## Ag2CuIn4 (C2/m), (110) surface, 12.2 Å film
r2SCAN+SOC results
remark: doubtful: it includes the strain energy of another functional's geometry
E_surf: 0.80 J/m²

## WRh3 (Pmmn), (100)-oriented surface, 4.3 Å film
HISS results
remark: doubtful: it includes the strain energy of another functional's geometry
E_surf: 2.73 J/m²

## Bi2InS4I (C2/m), (010)-oriented surface, 7.9 Å film
MACE-MPA-0 (machine-learned potential) results
E_surf: 0.22 J/m²

## Sc5Ru4In (P4/mmm), (101)-oriented surface, 6.3 Å film
GGA-PBEsol results
E_surf: 2.10 J/m²

## Pb6Se5Te (C2/m), (010) surface, 13.1 Å film
GAM results
remark: doubtful: it includes the strain energy of another functional's geometry
E_surf: 0.17 J/m²

## In4AlP2As3 (Cm), (010)-oriented surface, 8.4 Å film
HISS results
remark: doubtful: it includes the strain energy of another functional's geometry
E_surf: 0.70 J/m²

## Cu2HgSnS4 (Pmn2_1), (110)-oriented surface, 10.1 Å film
GGA-PBEsol results
E_surf: 0.26 J/m²

## Pd2Au (C2/c), (001)-oriented surface, 4.6 Å film
r²SCAN results
E_surf: 1.26 J/m²

## orthorhombic LuGaO3, (001)-oriented surface, 10.3 Å film
r²SCAN results
E_surf: 1.67 J/m²

## Pt3Pd2Ga (C2/m), (010)-oriented surface, 12.5 Å film
HSE results
remark: doubtful: it includes the strain energy of another functional's geometry
E_surf: 1.75 J/m²

## YRu2Ge2 (I4/mmm), (100)-oriented surface, 6.3 Å film
PET-OMat-S (machine-learned potential) results
E_surf: 1.85 J/m²

## Mg3BN3 (P4/mmm), (110) surface, 4.4 Å film
SCAN+rVV10 results
remark: doubtful: it includes the strain energy of another functional's geometry
E_surf: 0.97 J/m²

## Ti5Si (Cmmm), (100) surface, 9.8 Å film
HISS results
remark: doubtful: it includes the strain energy of another functional's geometry
E_surf: 1.92 J/m²

## NiAs-type IrSb, (11-20)-oriented surface, 8.0 Å film
r²SCAN results
E_surf: 1.12 J/m²

## La5RuSe4 (I4/m), (100) surface, 9.5 Å film
GGA-PBEsol results
E_surf: 0.86 J/m²

## Hf2Pt2GaBi (I-42d), (110) surface, 8.9 Å film
PET-MAD-S 1.6 (machine-learned potential) results
E_surf: 1.68 J/m²

## Nb4Mo3Ru2 (P-3m1), (10-10)-oriented surface, 7.7 Å film
MS-PBEl results
remark: doubtful: it includes the strain energy of another functional's geometry
E_surf: 2.87 J/m²

## Ag3Cu2 (I4/mmm), (110)-oriented surface, 5.9 Å film
r²SCAN results
E_surf: 1.18 J/m²

## Na3LaCl6 (R-3), (10-10)-oriented surface, 8.1 Å film
GGA-PBEsol results
remark: doubtful: the cell, or its vacuum, may be too small for this result
E_surf: 0.17 J/m²

## Li2CdGe (Fm-3m), (110)-oriented surface, 6.7 Å film
r²SCAN results
E_surf: 0.69 J/m²

## NiCuAl2 (R3m), (11-20)-oriented surface, 6.8 Å film
HSE results
remark: doubtful: it includes the strain energy of another functional's geometry
E_surf: 1.34 J/m²

## FeNi6 (R-3), (10-11) surface, 12.3 Å film
SevenNet-0 (machine-learned potential) results
E_surf: 2.13 J/m²

## Pt5Al (C2/m), (100)-oriented surface, 22.9 Å film
HISS results
remark: doubtful: it includes the strain energy of another functional's geometry
E_surf: 1.71 J/m²

## RhPt4 (R-3m), (10-11)-oriented surface, 9.5 Å film
HSE results
remark: doubtful: it includes the strain energy of another functional's geometry
E_surf: 2.04 J/m²

## HfPd8Al2 (Immm), (001)-oriented surface, 12.2 Å film
MACE-MPA-0 (machine-learned potential) results
E_surf: 1.42 J/m²

## In5Se (Cm), (010) surface, 7.7 Å film
SOGGA results
remark: doubtful: it includes the strain energy of another functional's geometry
E_surf: 0.43 J/m²

## MgHf2O5 (Cmcm), (001)-oriented surface, 10.4 Å film
DFT-LDA results
remark: doubtful: it includes the strain energy of another functional's geometry
E_surf: 2.06 J/m²

## La3Ir2PtSn3 (P-62m), (10-10) surface, 19.4 Å film
r²SCAN results
E_surf: 1.10 J/m²

## MgCu2Zn4 (R-3m), (0001)-oriented surface, 12.4 Å film
mBEEF results
remark: doubtful: it includes the strain energy of another functional's geometry
E_surf: 1.03 J/m²

## alpha-Fe, (110)-oriented surface, 9.9 Å film
r²SCAN results
E_surf: 2.54 J/m²
experiment: Fe (Im-3m): mean surface energy = 2.1 J/m² (generally measured just below the melting point)

## Ca4Ir (I4_1/amd), (001)-oriented surface, 8.1 Å film
HSE results
remark: doubtful: it includes the strain energy of another functional's geometry
E_surf: 0.51 J/m²

## FrNa2Bi (Pmmn), (100)-oriented surface, 8.2 Å film
GGA-PBEsol results
E_surf: 0.33 J/m²